transition-state theory on r²SCAN+rVV10 predicts that MoCl5 adsorbed on a full inhibitor layer of 3-hexyne (bound by hexyne → C6H10*; 0.6 per nm²) on disordered RuO2 layer on Ru(0001), with 3.8 OH per nm² (a model of ruthenium's native oxide) (1.57 nm² cell) (remark: not checked against measurements; its electronic state is in doubt; one patch of a glass that a learned potential made; with estimated vibrations) has an Arrhenius parameter Ea of molecular desorption at 400 °C of 2.18 eV, a log10(A_des / s⁻¹) for molecular desorption at 400 °C of 19.0, a log10 k_des (k_des in s⁻¹) for desorption of the intact molecule at 250 °C of -2.1, a log10 k_des (k_des in s⁻¹) for desorption of the intact molecule at 400 °C of 2.7 and a log10 k_des (k_des in s⁻¹) for desorption of the intact molecule at 550 °C of 5.6.